Crystal  Symmetry  Theory  Formation energy [eV atom⁻¹]
ZrTi5Rh6  Cmmm, no. 65  r²SCAN  -0.8
NaYbSe2  P63/mmc, no. 194  r2SCAN+rVV10  -1.8
Sc7GeS5  Cmcm, no. 63  r²SCAN  -1.8
MnPaNpO6  C2/c, no. 15  r2SCAN+U  -3.1
RbHoTe2  R-3m, no. 166  r2SCAN+rVV10  -1.6
Cs2Cu3AcF12  R-3m, no. 166  r²SCAN  -2.7
LaPdCuAs2  I-4m2, no. 119  r²SCAN  -0.8
LaPdF7  P21/c, no. 14  r²SCAN  -2.8
LaSiP3  Pna21  r²SCAN  -0.9
InNb3S6  P63/mcm, no. 193  r²SCAN  -1.2
Y3NiIn3Ga2  P-62m  r²SCAN  -0.7
ThB12H12  Cc, no. 9  r²SCAN  -0.2
C30H22Co2N4O10  P-1, no. 2  r2SCAN+rVV10  -0.3
C24H24FeN6O2S2  P-1, no. 2  r2SCAN+rVV10  -0.1
C6H14AgClN2O4  P21/m, no. 11  r2SCAN+rVV10  -0.2
Zr3Ir2AuAl3  P-62m, no. 189  r²SCAN  -0.9